Simulation summary

Task: estimate the r²SCAN result for an In atom (neighbours O at 2.07, 2.10, 2.11, 2.12 and 2.24 Å; nearest metal Ga at 2.84 Å; 5.09 Å from the defect) at an O vacancy (charge +1; the missing O was bonded to 1 In and 2 Ga; nearest metals In at 1.8 Å, Ga at 1.8 Å, Ga at 2.8 Å, Ga at 3.2 Å and Zn at 3.6 Å) in low-density non-crystalline InGaZnO4 (mass density 4.75 g/cm³) (remark: not checked against measurements; a learned potential made the glass; this method's Ga and In couplings were 30 to 70% too small in two measured radicals; the isotropic part lacks core polarization; this form is never the stable one in HSE06).
Answer: isotropic ¹¹⁵In hyperfine coupling 225 MHz, principal ¹¹⁵In hyperfine value (smallest in size) 219 MHz, principal ¹¹⁵In hyperfine value (middle in size) 219 MHz and principal ¹¹⁵In hyperfine value (largest in size) 237 MHz